First-principles data

Crystal & Space group & System & Method & Remark & Result \\
\hline
α-TeO2 & P41212 & Er on Te's site & r2SCAN & - & non-4f unpaired-electron count for net charge +2 1; non-4f unpaired-electron count for net charge +1 0.0; non-4f unpaired-electron count for net charge -1 0.0 \\
dissociation of adsorbed CCHCH₂CHC into adsorbed CCHCHCHC and H on Pt(111) & - & - & rev-vdW-DF2 & this method missed its lab check & intrinsic activation energy of the surface step, from the adsorbed reactant 1.16 eV \\
amorphous In-Ga-Zn oxide (In:Ga:Zn = 3:1:1) & - & In atom (bonded to 5 O at 2.05 to 2.24 Å), defect-free, quenched sample 7 & r2SCAN with semicore states & such values missed their lab check, which had only other elements; a learned potential made the glass & ¹¹⁵In quadrupole coupling C_Q (eQV_zz/h) 310 MHz \\
antipolar orthorhombic (Pbca) HfO₂ with La on 12.5% of the cation sites and compensating vacancies on 3.12% of the O sites, the dopants filling adjacent cation planes in turn normal to the polar phase's b axis & - & unstrained Hf₂₈La₄O₆₂ supercell & LDA & not checked against measurements & pseudocubic lattice parameter, shortest axis 5.039 angstrom; intermediate pseudocubic lattice constant 5.079 angstrom; longest pseudocubic lattice parameter 5.211 angstrom \\
Al(Me-amd)(CH₃)* → Al(CH₃)* + Me-amd* on Al/Ru-terminated RuAl(110) & - & Me-amd: N,N'-dimethylacetamidinate & harmonic transition-state theory on rev-vdW-DF2 & this method missed its lab check on barriers & log₁₀ of the forward rate constant kf (s⁻¹) at 200 °C 8.0; log₁₀ of the forward rate constant kf (s⁻¹) at 300 °C 8.4; log₁₀ of the forward rate constant kf (s⁻¹) at 400 °C 8.7; log10(k_rev/s⁻¹) at 300 °C, per site at unit coverages 7.9 \\
polar orthorhombic (Pca21) Hf0.5Zr0.5O2 & - & (101) film at -2% biaxial strain, one quasi-random Hf16Zr16O64 cell, uniform polarization reversal through the tetragonal structure & PBEsol & not checked against measurements & spontaneous polarization Ps (half the switched charge along c) 58.7 μC/cm2 \\
a-InGaO (In:Ga = 1:5) & - & Ga atom (bonded to 4 O; 2.53 Å from the defect) at interstitial H (charge -1; as a hydroxyl; nearest metals Ga at 2.3 Å, Ga at 2.5 Å, Ga at 2.6 Å, Ga at 2.7 Å and Ga at 2.7 Å) & HSE06 on r2SCAN geometries & such values missed their lab check; a learned potential made the glass; metals trap two of the electrons, and in HSE06 such forms are almost never as stable as charge +1; includes a lasting rearrangement of the glass & C_Q(⁷¹Ga) -16.0 MHz \\
4H-SiC & No. 186 & Be replacing Si (BeSi), 4H, q = 0, S = 1, Si(h) site, approx. Cs symmetry & DD-PBE0 on HSE06 geometries & such values missed their lab check; not corrected for spin contamination & ZFS parameter D (spin-spin only) 1822 MHz; magnitude of the zero-field splitting parameter E (spin-spin contribution only) 311 MHz \\
AlGa₃P₄ & No. 215 & interstitial K (Kᵢ), alloy with ordered site occupancies & HSE06 & this charge state isn't settled & distance between K and its nearest neighbor P in the -1 charge state 2.73 angstrom \\
HCO adsorbed on CO-precovered Ru(0001) with 5.9 CO per nm² & - & lateral cell area: 1.02 nm² & optB88-vdW//rev-vdW-DF2 & the same calculation in rev-vdW-DF2 missed its lab check on clean surfaces; an adsorbed state may be short-lived & ΔEf (vs. CH₄(g), H₂O(g), H₂(g)) 1.20 eV; shift in adsorption energy vs. the clean surface (positive if weaker) 0.08 eV \\
hydrogenated amorphous silicon, with 10% H (modelled as H12Si108) & - & reaction Si-H + NH3 → Si-NH2 + H2 of one molecule with one Si-H bond, mean over 3 typical bonds & r2SCAN+rVV10 & this method missed its lab check on reaction energies; a learned potential made the glass; some cells of the glass have a lower form & E_products − E_reactants (free molecule and empty glass as reactants, byproduct removed to the gas phase) -0.12 eV \\
tetragonal GeO₂ & - & Bi replacing Ge (BiGe) & DD-RSH-CAM & spin-orbit coupling matters here, and is left out; a charge may not be stable; the host's gap may be too wide; this method missed its lab check & donor level (+/0) above Ev 3.85 eV; donor level (+/0) below Ec 1.34 eV; acceptor level (0/−) above Ev 3.96 eV; acceptor level (0/−) below Ec 1.23 eV \\
otherwise H-covered Si(001)-2×1 & - & band of the antisymmetric deformation of SiH3 bonded to Ge (2 modes per cell) at the reacting site after the step SiH4(g) → SiH3* + H* (at the two atoms of one dimer (bare Ge and bare Ge)), 2.4 nm² cell & r2SCAN+rVV10 & not checked against measurements; the product may have lower forms & infrared band strength per cell for out-of-plane polarisation 2.0 km/mol \\
scission of the In-O linkage in In(OH)₂(H₂O)-OSn(OH)₃, a cluster model for an oxide containing In, Ga, Zn or Sn such as IGZO or ITO, by HCl in water & - & 3 extra explicit H2O, [preassociated etchant] = 1 M, via initial coordination of the entering group to the metal & ωB97M-V/C-PCM//B3LYP-D4 & this method missed its lab check; the metal has fewer neighbors than in many solids, so may react far more easily than its film; the metal may hold too few waters; ωB97M-V's barriers on metals are below measured ones; forms with a further bridge, which can be much lower, were left out & Gibbs energy of activation at 25 °C taken as the largest increase from the reactants or any preceding minimum 53.1 kJ/mol; log10 of the per-bond transition state theory rate in s⁻¹ at 25 °C with 1 M preformed etchant complex 3.5 \\
am-Ga₂O₃ & - & O atom (bonded to 3 Ga; 2.86 Å from the defect) at interstitial H (charge -1; as H on metal; nearest metals Ga at 1.6 Å, Ga at 1.9 Å, Ga at 2.9 Å, Ga at 3.0 Å and Ga at 3.4 Å) & LAK on r2SCAN geometries & such values missed their lab check; a learned potential made the glass; usually not the lowest form at this charge; includes a lasting rearrangement of the glass & ¹⁷O C_Q 4.77 MHz \\
bare (111)-oriented nickel surface & - & ordered monolayer of the sulfonic acid C12H26O3S (R-SO3H → RSO3* + ½ H2, R = dodecyl) & optB88-vdW on rev-vdW-DF2 geometries & not checked against measurements; a small difference, which magnifies errors & reaction energy per additional molecule as coverage goes from 3.21 to 3.85 nm⁻² (negative if favourable) -2.2 eV; reaction energy per additional molecule as coverage goes from 3.85 to 4.81 nm⁻² (negative if favourable) -3.0 eV \\
(0001) surface of β-Si₃N₄ bearing 6.0 F and 6.0 NH per nm² & - & one impact of a neutral 25 eV Ar atom, incident along the surface normal, aim point 0.1 Å from the topmost Si, trajectory 0.93 Å from F (1.1 Å above the top) and 0.10 Å from Si (0.1 Å below the top), T = 0 K, depth measured down from the topmost host atom (negative above) & r2SCAN molecular dynamics & one trajectory, not a mean & net potential-energy increase ΔEp after 42.8 fs 15.46 eV; net potential-energy increase ΔEp after 66.8 fs 15.59 eV; net potential-energy increase ΔEp after 84.8 fs 13.77 eV; net potential-energy increase ΔEp after 101.3 fs 12.01 eV; net potential-energy increase ΔEp after 117.8 fs 10.26 eV; net potential-energy increase ΔEp after 134.3 fs 8.25 eV \\
Ba/W co-substituted Pca2₁ ZrO₂ (Ba on 3.12% of cation sites, W on 3.12% of cation sites) & - & stress-free boundary conditions, one quasirandom Zr₃₀BaWO₆₄ simulation cell, whole-cell polarization switching that swaps polar and spacer layers & r2SCAN & the same calculation in r2SCAN+rVV10 missed its lab check; real films switch at far lower fields & intrinsic coercive field from the maximum slope of the switching path, forward 6.0 MV/cm; intrinsic switching field from the maximum slope of the energy path, backward 6.4 MV/cm \\
reaction TiBr4* → TiBr3* + Br* on Al-terminated γ-TiAl(110) precovered with 8.8 CH3 per nm² & - & lateral cell area: 1.37 nm² & optB88-vdW//rev-vdW-DF2 & the same calculation in rev-vdW-DF2 missed its lab check on clean surfaces' barriers; the surface itself rearranges; the layer rearranges into a lower form than its reference; counts from the reactant's rearranged layer; the top may be too high, as its layer is in a higher form than the reactant's; the search may have missed a lower arrangement of the layer; may include a further rebuilding of the surface; the layer is metastable; only an estimate, as no saddle converged & intrinsic activation energy of the surface step, from the adsorbed reactant 0.99 eV \\
a-GaZnO (Ga:Zn = 5:1) & - & Ga atom (with a share of the trapped electrons; neighbours O at 1.87, 1.89 and 1.91 Å; nearest metal Ga at 2.42 Å; 1.61 Å from the defect) at an O vacancy holding one H (charge -1; as H on metal; the missing O was bonded to 2 Ga and 1 Zn; nearest metals Ga at 1.6 Å, Ga at 1.6 Å, Zn at 2.3 Å, Ga at 2.9 Å and Ga at 3.1 Å) & LAK ΔSCF on r2SCAN geometries & not checked against measurements; a learned potential made the glass; metals trap two of the electrons; without the cell's charged background, about 0.2 eV higher per unit of positive charge & XPS chemical shift ΔEb of the Ga 2p level relative to its mean in the defect-free film -0.68 eV \\
hydroxylated rutile SnO₂(110) with 4.7 terminal OH and 4.7 μ-OH per nm² & - & reaction O-H* + O-SnBr3* → (O)2SnBr2* + HBr (later ligand exchange; following O-H* + SnBr4 → O-SnBr3* + HBr; the grafted Sn is bonded to one O and one OH of the surface), lateral cell area of 1.29 nm² & transition-state theory on r2SCAN+rVV10 & this method missed its lab check on barriers; sensitive to the slab's thickness; the products lie above the transition state & log₁₀ of the first-order rate constant for barrier crossing at 100 °C, in s⁻¹ -0.6; log₁₀ of the first-order rate constant for barrier crossing at 200 °C, in s⁻¹ 2.4; log₁₀ of the first-order rate constant for barrier crossing at 300 °C, in s⁻¹ 4.4; log₁₀ of the first-order rate constant for barrier crossing at 400 °C, in s⁻¹ 5.8 \\
ZrHfO₄ & No. 7 & pair made of Si replacing Hf and a missing O atom (SiHf–VO), O site, 2 Hf + 1 Zr neighbours at a mean 2.11 Å, net moment 0 μB at charge +2 and 1 μB at charge +1 & DD-r2SCAN & one charge is never the lowest (negative U); such values missed their lab check & Franck–Condon shift dFC in charge state +2, from the geometry of charge state +1 1.30 eV; Huang–Rhys factor S for relaxation in charge state +2 from the geometry of charge state +1 43; ħΩ (charge +2, +2/+1 configuration coordinate) 25 meV; Franck–Condon shift dFC in charge state +1, from the geometry of charge state +2 1.23 eV; Huang–Rhys factor S for relaxation in charge state +1 from the geometry of charge state +2 40; ħΩ (charge +1, +2/+1 configuration coordinate) 26 meV \\
zinc-blende GaAs & No. 216 & interstitial W (Wᵢ), charge +2, spin 1, about C3v symmetry, nucleus: As with 4 Ga at 2.50 to 2.53 Å and 1 W at 2.78 Å, 2.78 Å from the atom with the most spin, mean of 3 alike & HSE06 & the isotropic part lacks core polarization; in a test radical the isotropic part was over 25% off the all-electron value & arsenic-75 hyperfine tensor eigenvalue with the smallest absolute value -9.91 MHz; ⁷⁵As hyperfine principal component A2 (ordered by magnitude) -19.5 MHz; arsenic-75 hyperfine tensor eigenvalue with the largest absolute value 37.0 MHz \\
wurtzite GaN & No. 186 & Pt replacing Ga (PtGa), RTA at 300 K, q = -1, S = 2/2, n_def = 1×10²⁰ cm⁻³, without phonon–carrier scattering & HSE06 (partly with r2SCAN force constants) + T-matrix and Boltzmann transport & the same calculation in r2SCAN missed its lab check on dopants that give free carriers; the defect's scattering is probably a little low; leaves out scattering by the defect's spin or reorientation & phonon frequency f_50 at 50% of the accumulated κph 4.5 THz; phonon MFP Λ at κ_cum/κL = 50% 85 nm \\